Compound  Symmetry  System  Method  Result
tetragonal Al₂PtIr₅Sc₆CsTe₂  P4̄m2, no. 115  -  r2SCAN meta-GGA  γ (most stable face and termination) 0.26 J m⁻²; work function of the most stable termination of the lowest-energy surface 1.11 eV
orthorhombic Pd₃Y₂Ba  Cmcm, no. 63  -  r2SCAN meta-GGA  γ (most stable face and termination) 0.20 J m⁻²; work function of the most stable termination of the lowest-energy surface 1.87 eV
MgSb2  Immm  -  r2SCAN+rVV10  γ (most stable face and termination) 0.47 J m⁻²; work function of the most stable termination of the lowest-energy surface 4.41 eV
tetragonal GaLa₇N₄  P4/mmm, no. 123  -  r2SCAN meta-GGA  γ (most stable face and termination) 0.58 J m⁻²; work function of the most stable termination of the lowest-energy surface 2.38 eV
tetragonal AuCu₅CsP₂  P4/nmm, no. 129  -  r2SCAN meta-GGA  γ (most stable face and termination) 0.28 J m⁻²; work function of the most stable termination of the lowest-energy surface 1.15 eV
tetragonal In₂YBa₃O₄  P4̄2m, no. 111  -  r2SCAN meta-GGA  γ (most stable face and termination) 0.39 J m⁻²; work function of the most stable termination of the lowest-energy surface 0.91 eV
trigonal Cu₅CsO₃  P3̄m1, no. 164  -  r2SCAN+rVV10  γ (most stable face and termination) 0.24 J m⁻²
orthorhombic PdBa₃Ge₂  Cmcm, no. 63  element: Pd  r2SCAN meta-GGA  γ (most stable face and termination) 0.32 J m⁻²; work function of the most stable termination of the lowest-energy surface 1.91 eV; top-view Pd coverage of the most stable facet 17 %
rhombohedral HfLa₃N₄  R3̄m, no. 166  -  r2SCAN meta-GGA  γ (most stable face and termination) 0.62 J m⁻²; work function of the most stable termination of the lowest-energy surface 1.51 eV
tetragonal InPtMg₅  P4/mmm, no. 123  -  r2SCAN meta-GGA  γ (most stable face and termination) 0.69 J m⁻²; work function of the most stable termination of the lowest-energy surface 3.80 eV
monoclinic TaY₅N₆  C2/c, no. 15  -  r2SCAN meta-GGA  γ (most stable face and termination) 1.39 J m⁻²
trigonal Sc₉K₂CsTe₁₂  P3̄m1, no. 164  -  r2SCAN+rVV10  γ (most stable face and termination) 0.45 J m⁻²; work function of the most stable termination of the lowest-energy surface 1.85 eV
hexagonal Zr₅Si₃N  P6₃/mcm, no. 193  -  r2SCAN meta-GGA  γ (most stable face and termination) 1.84 J m⁻²; work function of the most stable termination of the lowest-energy surface 3.55 eV
hexagonal W₆BaN₉  P6̄2m, no. 189  -  r2SCAN meta-GGA  γ (most stable face and termination) 0.39 J m⁻²; work function of the most stable termination of the lowest-energy surface 2.47 eV
hexagonal Ir₂Sr  P6₃/mmc, no. 194  -  r2SCAN meta-GGA  γ (most stable face and termination) 1.15 J m⁻²
CsNb16V9Cr12Si6Bi2  P-6m2  -  r2SCAN meta-GGA  γ (most stable face and termination) 0.12 J m⁻²; work function of the most stable termination of the lowest-energy surface 1.76 eV
La2YThN4  R-3m  -  r2SCAN meta-GGA  γ (most stable face and termination) 0.87 J m⁻²; work function of the most stable termination of the lowest-energy surface 1.52 eV
rhombohedral Ta₁₅Ba₂O₃₂  R3̄, no. 148  -  r2SCAN meta-GGA  γ (most stable face and termination) 0.73 J m⁻²; work function of the most stable termination of the lowest-energy surface 4.75 eV
tetragonal V₂ThLa₂N₆  I4/mmm, no. 139  -  r2SCAN meta-GGA  γ (most stable face and termination) 0.94 J m⁻²
Ca9Ir  P-3m1  element: Ir  r2SCAN meta-GGA  γ (most stable face and termination) 0.39 J m⁻²; work function of the most stable termination of the lowest-energy surface 2.97 eV; top-view Ir coverage of the most stable facet 0.00 %
tetragonal Cu₃FeBa₂As₄  P4₂/mcm, no. 132  -  r2SCAN meta-GGA  γ (most stable face and termination) 0.58 J m⁻²; work function of the most stable termination of the lowest-energy surface 2.52 eV
orthorhombic Zr₂CaN₃  Immm, no. 71  -  r2SCAN+rVV10  γ (most stable face and termination) 1.32 J m⁻²; work function of the most stable termination of the lowest-energy surface 1.79 eV
trigonal Al₂La₄CsSi₈  P3̄m1, no. 164  -  r2SCAN meta-GGA  γ (most stable face and termination) 0.31 J m⁻²; work function of the most stable termination of the lowest-energy surface 2.30 eV
SrSc39O5N35  P4/m  -  r2SCAN meta-GGA  γ (most stable face and termination) 1.60 J m⁻²; work function of the most stable termination of the lowest-energy surface 2.04 eV